tetragonal Zr₃Ba₄O₁₀ (#139), pressure: 12 GPa; r2SCAN; electron band mass: 0.51 m_e
Sc3Au2Zn2Ge2 (Cm); vdW-DF3-opt2; calculated band gap: 0.00 eV
hexagonal CoZrGe (#194); MACE-MPA-0 (machine-learned potential); single-crystal elastic constant C44: 63.71 GPa; Poisson's ratio ν_H in the Hill approximation: 0.322; longitudinal sound velocity v_l (polycrystalline): 5.240 km s⁻¹; aggregate shear-wave velocity V_S: 2.687 km s⁻¹; Debye temperature from elastic constants: 356.7 K
orthorhombic CH₄N₂Se (#26); r2SCAN+D3(BJ)-ATM+SOC; electron band mass: 2.07 m_e